Simulation summary

Q: What does r2SCAN give for VTaSi6C8 (space group Pm, monoclinic) (+1.5% uniaxial strain along [100])?
A: The density of states within about 0.4 eV of the Fermi level is 0.191 states/eV per atom, the spin polarisation near the Fermi level is 2.85 %, the largest spin moment on one atom is 0.790 μB, the energy relative to the unstrained cell is 3.150 meV/atom and the uniaxial stress, positive in tension is 6.136 GPa.

Task: estimate the r2SCAN result for RuCoNiAl3 (space group P3m1).
Answer: density of states within about 0.4 eV of the Fermi level 0.412 states/eV per atom

Task: estimate the r2SCAN result for AlFeGe (space group Pnma, orthorhombic).
Answer: density of states within about 0.4 eV of the Fermi level 0.189 states/eV per atom, spin polarisation near the Fermi level 67.66 %, shear modulus (Hill average) 88.23 GPa, Young's modulus (Hill average) 221.0 GPa, largest spin moment on one atom 1.313 μB and energy relative to the P4/nmm structure 48.10 meV/atom

Q: What does BEEF-vdW give for Fe4NbHf2Ge4 (space group Immm, orthorhombic) (spins ferromagnetic)?
A: The density of states within about 0.4 eV of the Fermi level is 0.798 states/eV per atom, the spin polarisation near the Fermi level is -38.00 % and the largest spin moment on one atom is 1.683 μB.

Q: What does rev-vdW-DF2 give for C14H8CuP6O2 (space group P-1, triclinic) (at 3 GPa)?
A: The density of states within about 0.4 eV of the Fermi level is 0.101 states/eV per atom.

Task: estimate the HSE06 result for PtNi3Ta8 (space group P422, tetragonal).
Answer: density of states within about 0.4 eV of the Fermi level 0.640 states/eV per atom

Task: estimate the PBEsol result for Ga2IrO6 (space group Pnnm, orthorhombic) (-1% uniaxial strain along [100]).
Answer: density of states within about 0.4 eV of the Fermi level 0.490 states/eV per atom, energy relative to the unstrained cell 0.383 meV/atom and uniaxial stress, positive in tension -0.819 GPa

Q: What does r2SCAN+D3(BJ) give for MoVS3Se (space group P3m1, trigonal)?
A: The density of states within about 0.4 eV of the Fermi level is 0.184 states/eV per atom, the spin polarisation near the Fermi level is -43.27 % and the largest spin moment on one atom is 1.020 μB.

Task: estimate the HSE06 result for manganese monogermanide (space group P6/mmm, hexagonal) (no spin).
Answer: density of states within about 0.4 eV of the Fermi level 0.641 states/eV per atom and energy relative to the ferromagnetic start 1586 meV per Mn atom

Q: What does HSE06 give for Ni2CrHg5O8 (space group P4/mmm, tetragonal)?
A: The density of states within about 0.4 eV of the Fermi level is 0.096 states/eV per atom, the spin polarisation near the Fermi level is -42.30 % and the largest spin moment on one atom is 2.584 μB.

Task: estimate the HSE06 result for Mo3ZrSe2Te6 (space group P3m1, trigonal) (on the lattice of TiMo3Se2Te6).
Answer: density of states within about 0.4 eV of the Fermi level 0.178 states/eV per atom

Q: What does r2SCAN give for Zn2Ba (space group Imma, orthorhombic)?
A: The density of states within about 0.4 eV of the Fermi level is 0.636 states/eV per atom, the shear modulus (Hill average) is 7.91 GPa, the Young's modulus (Hill average) is 21.87 GPa, the Poisson's ratio (Hill average) is 0.383, the longitudinal speed of sound in a polycrystal is 2.690 km/s and the transverse speed of sound in a polycrystal is 1.171 km/s.

Task: estimate the TM result for FeMnNbSc (space group P-43m, cubic).
Answer: density of states within about 0.4 eV of the Fermi level 0.983 states/eV per atom, spin polarisation near the Fermi level -6.22 % and largest spin moment on one atom 0.079 μB

Task: estimate the LDA result for TiNbS4 (space group C2/m).
Answer: density of states within about 0.4 eV of the Fermi level 0.364 states/eV per atom

Q: What does r2SCAN give for NbB12 (space group Fm-3m, cubic)?
A: The density of states within about 0.4 eV of the Fermi level is 0.140 states/eV per atom, the shear modulus (Hill average) is 184.0 GPa, the Young's modulus (Hill average) is 440.7 GPa, the elastic constant C11 is 393.6 GPa, the elastic constant C12 is 167.2 GPa and the elastic constant C44 is 254.9 GPa.

Task: estimate the r2SCAN result for CoTaSi (space group P42/mmc, tetragonal).
Answer: density of states within about 0.4 eV of the Fermi level 0.626 states/eV per atom and energy relative to the F-43m order 421.8 meV/atom

Q: What does r2SCAN give for Co2SrGeP (space group Cm, monoclinic)?
A: The density of states within about 0.4 eV of the Fermi level is 0.522 states/eV per atom, the spin polarisation near the Fermi level is 26.98 % and the largest spin moment on one atom is 0.600 μB.

Q: What does OFR2 give for Ti5ZrN8 (space group Cmmm, orthorhombic)?
A: The density of states within about 0.4 eV of the Fermi level is 0.326 states/eV per atom.

Task: estimate the r2SCAN result for GaSc5P6 (space group P4/mmm, tetragonal).
Answer: density of states within about 0.4 eV of the Fermi level 0.193 states/eV per atom

Q: What does WC give for Nb3Si5C8 (space group P3m1, trigonal) (+1.2% uniaxial strain along [1-100])?
A: The density of states within about 0.4 eV of the Fermi level is 0.347 states/eV per atom.

Task: estimate the optB88-vdW result for WNi2Si3 (space group Pmc21).
Answer: density of states within about 0.4 eV of the Fermi level 0.255 states/eV per atom

Q: What does rVV10 give for ReTiV2S8 (space group Amm2, orthorhombic)?
A: The density of states within about 0.4 eV of the Fermi level is 0.546 states/eV per atom and the energy relative to the Pmm2 order with 57% unlike pairs is 5.190 meV/atom.

Task: estimate the HSE12s result for Ti2VSi3C6 (space group P3m1, trigonal) (at 8 GPa).
Answer: density of states within about 0.4 eV of the Fermi level 0.179 states/eV per atom

Task: estimate the r2SCAN+SOC result for Rh3IrMo8Nb4 (space group Cm, monoclinic).
Answer: density of states within about 0.4 eV of the Fermi level 1.022 states/eV per atom